Formula, Method, Si-Br separation at the saddle point for the dissociating bond [Å], "Absolute value of the transition-state imaginary frequency, frozen slab [cm-1]", net adsorbate charge at the transition state from Bader analysis [e], Change in forward activation energy on including zero-point energy [eV]
dissociation of adsorbed SiBr₂CH₃ into SiBrCH₃* and Br* on Si-terminated C54 TiSi₂(111), rev-vdW-DF2, 3.09, 24, -0.63, -0.01
the reaction SiBr2N(CH3)2* → SiBrN(CH3)2* + Br* on Si-terminated tetragonal WSi2(112), rev-vdW-DF2, 2.53, 18, -0.52, -0.02
"Br atom transfer from adsorbed SiBr₃CH₃ to the Si-terminated (112) surface of tetragonal MoSi₂, leaving SiBr₂CH₃*", rev-vdW-DF2, 2.36, 50, -0.30, -0.03
the reaction SiBr2Cl2* → SiBrCl2* + Br* on Si-terminated TaSi2(10-12), rev-vdW-DF2, 2.36, 85, -0.21, -0.02